Calculated properties

Within r²SCAN, a neutral Zn vacancy in Ti$_{3}$ZnC$_{2}$ MAX phase (48-atom supercell, elemental reference states) is found to have a defect formation energy of 1.84 eV. A neutral In self-interstitial in Pd$_{8}$In$_{2}$Bi [P4/mmm, no. 123] (33-atom supercell, elemental reference states) was studied in vdW-DF2 (remark: doubtful: it includes the strain energy of another functional's geometry), where its defect formation energy equals 2.51 eV. Within GGA-PBEsol, a neutral Au self-interstitial in Au$_{8}$Ag$_{3}$Ga$_{2}$ [Cmmm, no. 65] (26-atom supercell, elemental reference states) is found to have a defect formation energy of -0.43 eV. Within PET-OMat-S (machine-learned potential), a neutral Mg vacancy (next to 4 Ga and 8 Mg) in Mg$_{6}$GaSn [P4/mmm, no. 123] (32-atom supercell, elemental reference states) is found to have a defect formation energy of 0.44 eV. Within GGA-PBEsol, a neutral Pt vacancy (5-fold site) in Ca2Pt3PdSi4 [C222] (30-atom cell, from the pure elements) (remark: doubtful) is found to have a defect formation energy of 3.13 eV. Within BLYP, a neutral Sn-on-Ga antisite (5-fold site) in Sr2Rh4Ga3Sn [P-4m2] (30-atom cell, from the pure elements) (remark: doubtful: it includes the strain energy of another functional's geometry) is found to have a defect formation energy of 0.87 eV. A neutral Bi vacancy in BaZn$_{2}$Bi$_{2}$ [I4/mmm, no. 139] (25-atom supercell, elemental reference states) was studied in r²SCAN, where its defect formation energy equals 0.98 eV. A neutral Pt-on-Ti antisite defect in ZrTi$_{2}$Pt$_{9}$ [P4/mmm, no. 123] (24-atom supercell, elemental reference states) was studied in GGA-PBEsol, where its defect formation energy equals 3.32 eV. Within GGA-PBEsol, a neutral Ga vacancy (next to 6 Hf and 8 Pd) in HfPd$_{3}$Ga$_{2}$ [P$\bar{3}$m1, no. 164] (36-atom supercell, elemental reference states) is found to have a defect formation energy of 2.14 eV. A neutral N vacancy (next to 3 Ga and 1 In) in InGa$_{3}$ScAlN$_{6}$ [R3, no. 146] (24-atom supercell, elemental reference states) was studied in r²SCAN, where its defect formation energy equals 3.24 eV. A neutral Nb-on-Mo antisite in Nb3WMo2 [Cmmm] (24-atom cell, from the pure elements) was studied in HSE (remark: doubtful: it includes the strain energy of another functional's geometry), where its defect formation energy equals 0.26 eV. Within SevenNet-l3i5 (machine-learned potential), a neutral La vacancy in La$_{2}$Pd$_{3}$IrSn$_{4}$ [P$\bar{4}$m2, no. 115] (30-atom supercell, elemental reference states) is found to have a defect formation energy of 3.25 eV. A neutral Sb vacancy (site 4 of 4) in ordered In$_{0.75}$Al$_{0.25}$Sb [P3m1, no. 156] (32-atom supercell, elemental reference states) was studied in TPSS (remark: doubtful: it includes the strain energy of another functional's geometry), where its defect formation energy equals 2.14 eV. A neutral Mg vacancy (next to 7 Ag and 1 Au) in Mg$_{3}$AuAg$_{2}$ [P$\bar{3}$m1, no. 164] (36-atom supercell, elemental reference states) was studied in PET-OMAD-S (machine-learned potential), where its defect formation energy equals 1.51 eV. A neutral Hf vacancy (site 1 of 2) in HfTaNbC3 [P4mm] (48-atom cell, from the pure elements) was studied in MS-PBEl (remark: doubtful: it includes the strain energy of another functional's geometry), where its defect formation energy equals 7.06 eV. Within MACE-MPA-0 (machine-learned potential), a neutral W-on-Se antisite defect (site 1 of 4) in NbW2ReSe8 [Imm2] (24-atom cell, chemical potentials of the pure elements) (remark: doubtful: it includes the strain energy of another functional's geometry) is found to have a defect formation energy of 4.44 eV. Within PET-OMAD-S (machine-learned potential), a neutral Au vacancy in YAuSi [P-6m2] (36-atom cell, from the pure elements) is found to have a defect formation energy of 2.05 eV. A neutral O vacancy (site 1 of 3) in BaGeAs$_{2}$O$_{8}$ [C2/m, no. 12] (36-atom supercell, elemental reference states) was studied in r²SCAN (remark: doubtful: two programs disagree under PBEsol), where its defect formation energy equals 2.44 eV. Within r²SCAN+D4, a neutral Al vacancy in Ba$_{3}$AlN$_{3}$ [P6$_{3}$/m, no. 176] (42-atom supercell, elemental reference states) is found to have a defect formation energy of 5.80 eV. A neutral Cu self-interstitial in Sc$_{4}$ZrCu [P4/mmm, no. 123] (24-atom supercell, elemental reference states) was studied in r²SCAN, where its defect formation energy equals 0.57 eV. A neutral Si vacancy in SrAuSi [P6$_{3}$/mmc, no. 194] (24-atom supercell, elemental reference states) was studied in GGA-PBEsol, where its defect formation energy equals 1.21 eV. Within BEEF-vdW, a neutral Ni vacancy (next to 8 Fe and 4 Ni) in Mn2Fe5Ni3 [P2/m] (40-atom cell, from the pure elements) (remark: doubtful: it includes the strain energy of another functional's geometry) is found to have a defect formation energy of 1.98 eV. Within GGA-PBEsol, a neutral Sb vacancy (site 7 of 7) in In$_{4}$Ga$_{3}$Sb$_{7}$ [Imm2, no. 44] (28-atom supercell, elemental reference states) is found to have a defect formation energy of 2.09 eV. Within r²SCAN, a neutral Ni vacancy in MnNi2Al4 [R-3m] (28-atom cell, from the pure elements) is found to have a defect formation energy of 2.43 eV.